PBEsol predicts that ScInS2 (space group R-3m, rhombohedral) (-1% biaxial strain in the (0001) plane) has a calculated band-gap energy of 0.19 eV.
HSE06 predicts that bismuth oxytelluride (space group I4/mmm, tetragonal) (+2% uniaxial strain along [001]) has a lowest zone-centre optic mode frequency (negative when imaginary) of 23.41 cm⁻¹.
PBEsol predicts that magnesium carbodiimide (space group Pnma, orthorhombic) has a lowest zone-centre optic mode frequency (negative when imaginary) of 107.7 cm⁻¹, an average κ_L at room temperature of 12.73 W/(m·K) and a lattice thermal conductivity (κ_xx + κ_yy + κ_zz)/3 at room temperature with one isotope per element of 13.09 W/(m·K).
DSH gives PoAlGaO4 (space group I-4m2, tetragonal) a calculated band-gap energy of 3.26 eV.
LDA gives GeSb2Te4 (space group R3m) (+2% biaxial strain in the (0001) plane) a lowest zone-centre optic mode frequency (negative when imaginary) of 38.32 cm⁻¹.
MACE-MPA-0 (machine-learned potential) predicts that Mg2ZnSn3O6 (space group Fmm2, orthorhombic) has a formation energy per atom of -1.79 eV/atom.
r²SCAN gives CsRbTe (space group P4/nmm, tetragonal) (-1.5% biaxial strain in the (001) plane) a calculated E_g^dir of 2.267 eV.
HSE06 gives Co2PtNi (space group I4/mmm, tetragonal) (-1% biaxial strain in the (100) plane) a total magnetic moment per atom of 1.35 Bohr magnetons per atom.
MS1 gives Cu2Sn (space group P4/nmm, tetragonal) a V/N of 15.3 A^3/atom.
SevenNet-0 (machine-learned potential) predicts that L12 VCo3 (remark: without LO-TO splitting) has a maximum zone-center phonon frequency (no LO-TO splitting) of 240 cm⁻¹.
PBEsol gives In2Ga4P3Sb3 (space group P3m1, trigonal) a V/N of 26.0 A^3/atom.
PET-MAD-S 1.6 (machine-learned potential) gives Cs3RbAu2AsP (space group Pm, monoclinic) (remark: without LO-TO splitting) a maximum zone-center phonon frequency (no LO-TO splitting) of 282 cm⁻¹.
HISS predicts that WFe3 (space group Pm-3m, cubic) (remark: doubtful) has a V/N of 14.8 A^3/atom.
v2-sregTM predicts that RuCoPbO6 (space group P312, trigonal) (at 6 GPa) has a DOS near E_F (about ±0.2 eV) of 0.450 states/eV per atom, a spin polarisation near the Fermi level of 25.84 % and a maximum site-projected spin moment of 1.617 μB.
PBEsol gives Zr3ZnC (space group Pm-3m) a directionally averaged bare plasma frequency of 3.840 eV, a directionally averaged resistivity–mean free path product of 15.53 10⁻¹⁶ Ω m², a VRH Poisson's ratio of 0.230, a polycrystalline longitudinal sound velocity of 6.388 km s⁻¹, a polycrystalline transverse sound velocity of 3.784 km s⁻¹ and a Debye temperature from elastic constants of 477.4 K.
vdW-DF3-opt1 gives Ta2NbNi (space group P4/mmm, tetragonal) a V/N of 15.9 A^3/atom.
r²SCAN+rVV10 predicts that KBa2AsO5 (space group Immm) has a formation energy per atom of -2.23 eV/atom.
HSE06 gives Ta2WN3 (space group P-62c, hexagonal) (on the lattice of Ta2NbN3) a DOS near E_F (about ±0.4 eV) of 0.296 states/eV per atom.
r²SCAN predicts that LaCu2Zn2 (space group I4/mmm) (+2% biaxial strain in the (110) plane) has a (110) out-of-plane strain of -3.437 %.
PBEsol gives PbSnSSe (space group R3m, rhombohedral) (remark: without LO-TO splitting) a maximum zone-center phonon frequency (no LO-TO splitting) of 185 cm⁻¹.
r²SCAN predicts that cubic CaZrO3 (space group Pm-3m) has a lowest zone-centre optic mode frequency (negative when imaginary) of -172.4 cm⁻¹, an ε_∞ (isotropic average) of 4.228, a static refractive index n(0) averaged over directions of 2.056 and a linear birefringence (e-ray index minus o-ray index) of 0.000. As measured, CaZrO3 (orthorhombic perovskite, Pnma) has a refractive index of 2.05 (at 589 nm, least principal value).
LDA gives NbTiN2 (space group Pmc21, orthorhombic) (remark: doubtful: it includes the strain energy of another functional's geometry) a formation energy per atom of -1.93 eV/atom.
r²SCAN gives NaHgBiS4 (space group I-4, tetragonal) a lowest zone-centre optic mode frequency (negative when imaginary) of 33.16 cm⁻¹.
mBEEF gives V4N2AsSb (space group P-6m2) a V/N of 12.2 A^3/atom.
PET-OMat-S (machine-learned potential) predicts that ZnCdO2 (space group P-6m2, hexagonal) has a V/N of 14.2 A^3/atom.
RS-DDH predicts that In2TeS4 (space group C2/m, monoclinic) (-2.25% biaxial strain in the (001) plane) has a calculated band-gap energy of 1.94 eV.
PBEsol gives Au2Cu3 (space group R-3m, rhombohedral) an electron-phonon resistivity at 300 K of 6.2 micro-ohm cm.
r²SCAN gives Ag2LiGaF6 (space group Fm-3m, cubic) a calculated E_g^dir of 3.063 eV.
PBEsol gives MgAgGaTe3 (space group Cm, monoclinic) a V/N of 31.1 A^3/atom.
PBEsol gives SrSnS3 (space group Pnma, orthorhombic) (remark: without LO-TO splitting) a maximum zone-center phonon frequency (no LO-TO splitting) of 322 cm⁻¹.
TASK gives magnesium dicarbide (space group P42/mnm, tetragonal) (+1% biaxial strain in the (001) plane) a calculated band-gap energy of 3.19 eV.
r²SCAN gives Sc4S3O5 (space group Cm) a density ρ of 3.042 g/cm³, a mean nearest-neighbor separation of 1.943 angstrom, an a of 16.04 angstrom, a b lattice parameter of 3.498 angstrom, a lattice parameter c of 7.497 angstrom and a β angle of the conventional unit cell of 112.5 °.